The Cl_Se defect in Ga₂SeTe₂ [Cc] (1 out of 6) was studied in DFT-LDA (remark: doubtful: it includes the strain energy of another functional's geometry), where its substitution energy E_sub equals -0.24 eV.